fully strained Si₀.₅Ge₀.₅ on Si(001), Ge atom (bonded to 2 Si at 2.40 to 2.41 Å and 2 Ge at 2.43 to 2.44 Å; 3.9 Å from the defect's centre; 4.9 Å into the Si0.5Ge0.5 from the interface) at a Si vacancy (charge -1; spin moment 1 μB; 2.1 Å into the Si0.5Ge0.5 from the interface) in a stack
functional: PBEsol ΔSCF on HSE06 geometries
remark: atoms' shifts narrowly missed their lab check; one small model of the interface
initial-state Ge 2p CLS vs. the mean line of the defect-free Si₀.₅Ge₀.₅ interior: -0.21 eV
contribution of final-state effects to the germanium 2p XPS peak shift from the mean position inside the Si₀.₅Ge₀.₅ without the defect: -0.05 eV

WC (P-6m2), Ge migration by the vacancy mechanism, on C's site, paired with a vacancy of C
functional: PBEsol on r2SCAN geometries
remark: not checked against measurements
solute–vacancy binding energy (positive = attractive): 0.22 eV

bare NiSi(010), in the setting Pnma, whose b is the shortest axis, surface Ni atom (bonded to 4 Si, and to N of the adsorbate; 0.2 Å above the adsorbate-free surface's top heavy atom; one of 2 alike) beside intact adsorbed Sn(NMe2)4, coverage 0.44 per nm²
functional: PBEsol ΔSCF on r2SCAN+rVV10 geometries
remark: its lab check passed, but had no case like this; the thin slab distorts; the surface is metastable, as it has a lower form; its calibration, in a metal, may not carry over; at best metastable, as a reacted form is lower
Ni 2p3/2 binding energy (referenced to the Fermi level, calibrated to one measured line): 852.97 eV

cleavage of HCOOH* into HCOO* and H* on the (101̄5) face of ruthenium predosed with 2.4 Me-amd per square nanometre, 1.69 nm² cell, Me-amd: N,N'-dimethylacetamidinate
functional: RPBE//rev-vdW-DF2
remark: any barrier to entering the layer is left out
Ea,app (from the gas-phase reactant): 0.42 eV

polar orthorhombic (Pca21) HfO2 with Ce on 12.5% of the cation sites, (001) film at 0% biaxial strain, one quasi-random Hf28Ce4O64 cell, uniform polarization reversal through the tetragonal structure
functional: r2SCAN+rVV10
average anion displacement relative to the cations: 0.538 angstrom
average dynamical charge per anion along the switching path: -1.93 e

the reaction 2 Ni(iPr-amd)2(g) + 7/2 [AlCl3]2(g) + 13/2 H2(g) → Ni2Al3(s) + 4 Al(iPr-amd)Cl2(g) + 13 HCl(g), iPr-amd: N,N'-diisopropylacetamidinate
functional: rev-vdW-DF2
remark: this method missed its lab check, putting depositions too far uphill
electronic energy of reaction: 4.41 eV
free energy change of the reaction at 200 °C, 1 bar of each gas: 0.58 eV
free energy change of the reaction at 300 °C, 1 bar of each gas: -0.20 eV
free energy change of the reaction at 400 °C, 1 bar of each gas: -0.98 eV

amorphous multicomponent oxide with In, Ga and Zn cations in a mole ratio of 1:2:1, O atom (bonded to 1 In, 1 Ga and 1 Zn; 2.55 Å from the defect) at interstitial H (charge -1; as a hydroxyl; nearest metals In at 2.5 Å, Zn at 2.6 Å, In at 2.7 Å, In at 2.7 Å and Zn at 2.8 Å)
functional: r2SCAN meta-GGA
remark: such values missed their lab check; a learned potential made the glass; it may ionize in a larger cell; metals trap two of the electrons, and in HSE06 such forms are almost never as stable as charge +1; includes a lasting rearrangement of the glass; the sign means little, as η is near 1
nuclear quadrupole coupling constant C_Q of ¹⁷O: 3.78 MHz
EFG asymmetry parameter η: 0.93

4H-SiC, substitutional cadmium impurity at the silicon site (Cd_Si), 4H polytype, charge 0, spin 1, on the hexagonal site of Si, about Cs symmetry, nucleus: Si with 4 C at 1.85 to 1.89 Å, 1.85 Å from the atom with the most spin, mean of 2 alike
functional: DD-PBE0 on HSE06 geometries
local spin population from Voronoi analysis: 0.010 electrons

bare m-ZrO₂(1̄11) surface, ligand transfer O* + TiF4 → O-TiF3* + F*, which hands F to a top Zr atom (originally bonded to 6 O), 1.33 nm² cell
functional: rev-vdW-DF2//r2SCAN+rVV10
remark: not checked against measurements
pre-reaction adsorption energy, negative for a bound state: -2.35 eV
reaction energy relative to the separated reactants: -2.23 eV

Ta2N (P-31m), Pt migration by the vacancy mechanism, on Ta's site, paired with a vacancy of Ta
functional: r2SCAN meta-GGA
remark: not checked against measurements; activation energies built on it missed their lab check
diffusion barrier along [001]: 3.69 eV
upper-bound activation energy for migration in three dimensions: 3.92 eV
highest transition-state energy among the impurity hops, referenced to the ground-state impurity–vacancy complex: 1.79 eV

clean C54-TiSi₂(001), surface Si atom (bonded to 3 Ti, and to O of the adsorbate; 0.1 Å above the adsorbate-free surface's top heavy atom) beside reacted MoOCl4 (split into Cl2Mo (on Si and Ti), O (on Si and Ti) and 2 × Cl (on Ti)), coverage 0.64 per nm²
functional: r2SCAN ΔSCF on r2SCAN+rVV10 geometries
remark: its lab check passed, but had no case like this; the thin slab distorts; the surface is metastable, as it has a lower form; other products may be lower
Si 2p3/2 binding energy (referenced to the Fermi level, calibrated to one measured line): 99.87 eV
EB(Si 2p3/2) − EB(substrate Si 2p3/2): 0.90 eV
Si 2p3/2 CLS in the initial-state approximation, relative to the substrate peak: 0.85 eV
final-state contribution to the Si 2p3/2 core-level shift relative to the substrate peak: 0.05 eV

clean p(2×2)-reconstructed Ge(100) surface with asymmetric (buckled) dimers after uptake of 4.7 Br atoms/nm², removal of one surface atom as GeBr2(g), 1.28 nm² cell
functional: RPBE//r2SCAN+rVV10
remark: not checked against measurements; an upper bound
energy required for removal at the least strongly held site found, any ligands being taken from the surface: 1.96 eV

amorphous In-Ga-Zn oxide (In:Ga:Zn = 5:1:3), O atom (bonded to 3 In and 1 Zn at 1.98 to 2.28 Å), defect-free, quenched sample 5
functional: r2SCAN with semicore states
remark: such values missed their lab check; a learned potential made the glass
nuclear quadrupole coupling constant C_Q of ¹⁷O: -1.19 MHz

gaseous Hf(tBu)(OMe)3, name: (tert-butyl)trimethoxohafnium
functional: binary-encounter-Bethe (BEB) theory on G0W0 levels//ωB97X-D3(BJ)
remark: not checked against measurements
σ_ion (total, electron impact, 50 eV): 30.1 Å²
σ_ion (total, electron impact, 70 eV): 32.0 Å²
σ_ion (total, electron impact, 100 eV): 31.3 Å²
σ_ion (total, electron impact, 200 eV): 25.1 Å²
σ_ion (total, electron impact, 500 eV): 14.8 Å²
σ_ion (total, electron impact, 1000 eV): 9.02 Å²

O out-diffusion at the ferromagnetic Ni(111) surface, the most weakly bound atom of an adsorbed layer of 4.2 O atoms/nm² (2 per cell), with the others left on the surface, from its most stable site 2.15 to 4.3 Å deep to that up to 2.15 Å deep
functional: BEEF-vdW on rescaled rev-vdW-DF2 geometries
remark: not checked against measurements; not the effective barrier, as the route passes a lower minimum that would trap the atom
energy of the saddle point relative to the starting site, without zero-point energy: 0.97 eV

bare (010) surface of β-Ga₂O₃ in a reconstructed form, recoil ejection of O from the surface, kick along the outward normal to the O atom, which has 3 O-Ga bonds to the surface and lies 1.53 Å below the highest atom, 1.37 nm² cell at 0 K, one trajectory after a recoil of 8.658 eV
functional: r2SCAN molecular dynamics
local magnetic moment in the atomic spheres of the O at 5.49 fs: 0.00 μ_B
local magnetic moment in the atomic spheres of the O at 12.27 fs: 0.00 μ_B
local magnetic moment in the atomic spheres of the O at 21.73 fs: 0.59 μ_B
local magnetic moment in the atomic spheres of the O at 36.92 fs: 0.78 μ_B
local magnetic moment in the atomic spheres of the O at 56.79 fs: 1.27 μ_B
local magnetic moment in the atomic spheres of the O at 77.79 fs: 1.37 μ_B

isolated ruthenium adatom on the (111) surface of gold subjected to 3% tensile biaxial strain
functional: transition-state theory on r2SCAN+rVV10
remark: not checked against measurements; the adatom is metastable, as it's lower once it enters or rearranges the surface; only a scale, as the barrier is under 3 kT
hop frequency per pathway in the easiest direction at 250 °C: 2.2e+11 s⁻¹
hop frequency per pathway in the easiest direction at 400 °C: 3.8e+11 s⁻¹

indium zinc oxide (amorphous, 5 In per 1 Zn), O atom (bonded to 2 In and 1 Zn; to 3 In and 1 Zn without the defect; 3.50 Å from the defect) at an O vacancy holding one H (charge +1; as H on metal; the missing O was bonded to 4 In; nearest metals In at 2.0 Å, In at 2.4 Å, In at 2.5 Å, In at 2.7 Å and Zn at 3.1 Å)
functional: HSE06 on r2SCAN geometries
remark: such values missed their lab check; a learned potential made the glass; the sign means little, as η is near 1
nuclear quadrupole coupling constant C_Q of ¹⁷O: 3.76 MHz

rutile TiO₂, substitutional vanadium impurity at the titanium site, charge +1, atom: O with 1 V at 1.76 Å and 2 Ti at 2.08 to 2.13 Å, 1.8 Å from the defect
functional: r2SCAN meta-GGA
ground-state q_Bader(O): -1.05 e
Bader charge difference Δq of O (defective minus pristine crystal): 0.12 e

the reaction SiH3Cl* → SiH2Cl* + H* on Si-terminated PtSi(011) (axes b < a < c) precovered with 17.7 Pt per nm², 1.58 nm² cell
functional: rev-vdW-DF2
remark: this method missed its lab check on clean surfaces' barriers; an adsorbed state may be short-lived; it may split as it lands; the path may rise further; only an estimate, as no saddle converged; further bonds break past the saddle; the top lies below the separated reactants or products
forward activation barrier from the adsorbed reactant: -0.07 eV

S diffusion along the symmetrical [11̄0] tilt boundary (Σ = 3, (112) boundary plane) in body-centred cubic Mo
functional: DFT (PBEsol)
remark: the same calculation in r2SCAN missed its lab check
sulfur interstitial or interstitialcy migration barrier in the [11̄0] direction: 1.35 eV
sulfur interstitial or interstitialcy migration barrier in the [111̄] direction: 1.42 eV

the aqueous cleavage of the Si-Cl bond of SiCl2(OH)-Cl by water (helped by HF), 3 further explicit waters, etchant at 1 mol/L, associative path
functional: LC-ωPBE-D3(BJ)/SMD//B3LYP-D4
remark: this method missed its lab check
ΔG(separated reactants → reactant complex) at 25 °C: 14.3 kJ/mol

V_SiH_4 complex near the SiO₂/Si₀.₇₅Ge₀.₂₅(001) interface with the Si₀.₇₅Ge₀.₂₅ strained to Si, 3.5 Å into the Si0.75Ge0.25 from interface 1
functional: HSE06 hybrid DFT
remark: one site in one model; a nearby site is lower; a lower state of another sort isn't counted; includes a wider rearrangement of the stack; not checked against measurements
passivation reaction energy Er (products minus reactants) using H₂ molecules as the reference, with the Fermi level halfway between the Si₀.₇₅Ge₀.₂₅ band edges: -2.84 eV

indium gallium oxide (amorphous, 3 In per 1 Ga), Ga atom (neighbours O at 1.80, 1.84, 1.84 and 1.94 Å; nearest metal Ga at 3.29 Å; 2.43 Å from the defect) at interstitial H (charge +1; as a hydroxyl; nearest metals Ga at 2.4 Å, In at 2.6 Å, In at 2.7 Å, In at 3.4 Å and In at 3.6 Å)
functional: LAK on r2SCAN geometries
remark: such values missed their lab check; a learned potential made the glass
⁷¹Ga quadrupole coupling C_Q (eQV_zz/h): 22.8 MHz
EFG asymmetry parameter η: 0.87

the reaction SiH2Cl2* → SiHCl2* + H* on Ru/Si-terminated CsCl-type RuSi(110) precovered with 12.3 O per nm², 0.97 nm² cell
functional: r2SCAN+rVV10//rev-vdW-DF2
remark: the same calculation in rev-vdW-DF2 missed its lab check on clean surfaces' barriers; the layer has a lower arrangement that the search missed; the surface itself rearranges; the search may have missed a lower arrangement of the layer; may include a further rebuilding of the surface; any barrier to entering the layer is left out; no saddle, and the path may rise further; the top lies below the separated reactants or products
highest energy on the proposed pathway, relative to the vapor-phase reactant: -0.29 eV

CHC adsorbed on silicon-terminated NiSi₂(111) after deposition of 15.6 at./nm² of silicon, 1.15 nm² cell
functional: rev-vdW-DF2
remark: the surface itself rearranges; the layer rearranges into a lower form than its reference
smallest bond length between C of the adsorbate and Si of the surface: 1.82 angstrom
C–C bond distance in the adsorbate: 1.22 angstrom
d_C–H of the adsorbed species: 1.07 angstrom

indium zinc oxide (amorphous, 1 In per 2 Zn), Zn atom (bonded to 4 O at 1.94 to 2.00 Å), defect-free, quenched sample 4
functional: LAK on r2SCAN geometries
remark: such values missed their lab check; a learned potential made the glass
⁶⁷Zn quadrupole coupling C_Q (eQV_zz/h): 18.8 MHz

short-circuited TiN(111)/ZrO₂(001)/TiN(111) capacitor with a polar Pca2_1 film and Ti-terminated electrodes, 8 cation planes thick, rock-salt TiN strained to fit the film, abrupt single-domain model, polarization counted from cubic fluorite, with 1/2 O added and 1/2 H added for each outermost cation at its top interface, at the bottom electrode
functional: PBEsol with a finer k-mesh on r2SCAN+rVV10 geometries
remark: the same calculation in r2SCAN+rVV10 missed its lab check; a band edge is near the Fermi level in r2SCAN+rVV10, so carriers may spill into the film; electrons in the film probably pin an interface's barrier; includes any change in the interface's bonding
ΔΦB for electrons (P away from electrode − P toward electrode): 0.50 eV

wurtzite AlN (P6₃mc, #186), sulfur–germanium complex (S_N–Ge_Al), charge +1, spin 1/2, about Cs symmetry, nucleus: Al with 4 N at 1.87 to 1.90 Å, 3.21 Å from the atom with the most spin, mean of 2 alike
functional: HSE06 hybrid DFT
remark: this charge is never the stable one
²⁷Al CQ: -1.79 MHz
EFG asymmetry parameter η: 0.52
local spin population from Voronoi analysis: 0.009 electrons
Ns↑ − Ns↓ in the atom's PAW sphere: 0.001 electrons
net p-electron spin within the atom's projector augmented-wave sphere: 0.002 electrons
d contribution to the site's PAW-sphere spin magnetisation: 0.002 electrons

Si(100)-(2×1), with one F on each dimer atom, C atom (in C2H6N; bonded to 3 H and N; one of 2 alike) of reacted HfCp(NMe2)3 (split into C9H17FHfN2 (with F from the slab, with no bond to the surface) and C2H6N (on Si)), coverage 0.85 per nm²
functional: PBEsol ΔSCF on r2SCAN+rVV10 geometries
remark: not checked against measurements; other products may be lower
shift in C 1s core-electron binding energy (CEBE) from C coordinated to 3 H and one N in an isolated HfCp(NMe2)3 molecule: 0.33 eV

(Sr + Ta)-doped rutile TiO₂ (16-f.u. cell, Ti sites substituted with 1 Sr and 2 Ta), lowest arrangement found, stress-free, space group P1, the ideal rutile cell's axes a ≤ b
functional: DFT (PBEsol)
remark: the same calculation in r2SCAN+rVV10 missed its lab check; the rutile cell can't hold a distortion that may lower it; the cell is polar, so this may be a frozen ferroelectric's response; undoped rutile TiO2 comes out much too soft
frequency of the a-polarised soft phonon: 50 cm-1
polar soft-mode frequency ωSM along b: 50 cm-1
soft TO mode frequency for E ∥ c: 72 cm-1
soft-mode fraction of the ionic dielectric constant along a: 0.16
Δε_soft/ε_ion along b: 0.11
proportion of the ionic dielectric response along c arising from the soft phonon: 0.13

the gas-phase dissociative electron attachment e⁻ + P(NHMe)3 → P(NHMe)2⁻ + NHMe
functional: ωB97M-V//ωB97X-D3(BJ)
remark: not checked against measurements
0 K thermochemical limit for the reaction: 2.76 eV